| formula | system | functional | d(Sn–Ge) at the TS (bond formed) [Å] | d(H–Ge) at the TS (bond formed) [Å] | TS bond length of the Sn–H bond that is cleaved [Å] | lower bound on ν_imag at the transition state [cm⁻¹] |
|---|---|---|---|---|---|---|
| 2×1-reconstructed Si(001), otherwise H-terminated | reaction SnH4(g) → SnH3* + H* (dissociative adsorption) at the two atoms of one dimer (bare Ge and bare Ge), 2.36 nm² cell | r2SCAN+rVV10 | 3.18 | 1.68 | 1.97 | 80 |